| crystal | symmetry | system | functional | remark | result |
|---|---|---|---|---|---|
| ZnZrO₃ | R3c | - | DFT-PBE | doubtful: it includes the strain energy of another functional's geometry | ΔHf -2.52 eV atom⁻¹ |
| TiNbRu₂ | P4/mmm | ε_[110] = -0.75%, uniaxial | PET-OMat-S (machine-learned potential) | - | mean atomic volume 15.3 Å³/atom |
| Mg2Cd2HgTe5 | P3m1 | - | PET-OMat-S (machine-learned potential) | - | arithmetic mean of the Voigt and Reuss shear moduli 12.53 GPa; E_VRH 33.39 GPa; elastic stiffness c11 51.76 GPa; elastic stiffness c12 27.87 GPa; elastic stiffness c13 20.75 GPa; elastic stiffness c33 56.60 GPa |
| B₄Al₄N₅P₃ | Pm | - | DFT-PBE | - | calculated bandgap 0.00 eV |